Measurements on AgGaS2 (I-42d) find a formation enthalpy of -0.7846 eV/atom (298 K, EMF). When the silver gallium sulfide AgGaS2 (P-4m2, tetragonal) is calculated with RPA@r²SCAN, the formation enthalpy is -0.68 eV per atom.